We ran DFT-r2SCAN on CoHf2Rh (space group Fm-3m, no. 225) and found that its energy of formation is -0.62 eV/atom.

When K3Bi2NpS6 (space group C2/m) is calculated with r2SCAN+rVV10, the sizes of spin moments (with spin-orbit coupling, Np) is 3.50 μB.

We ran DFT-r2SCAN on CaGa2Ru (space group Pnma, no. 62) and found that its mean Bader charge (Ca) is 1.35 e, its mean Bader charge (Ru) is -1.10 e and its mean Bader charge (Ga) is -0.13 e.

We ran DFT-r2SCAN on AgPtZr (space group I4mm, no. 107) and found that its permittivity at 633 nm (ε1) is 9.7 and its permittivity at 633 nm (ε2) is 20.